{"compound": "NbSiC2", "space_group": "P3m1", "system": "+0.8% biaxial strain in the (0001) plane", "method": "DFT-LDA", "DOS within ~0.4 eV of EF [states/eV per atom]": 0.364}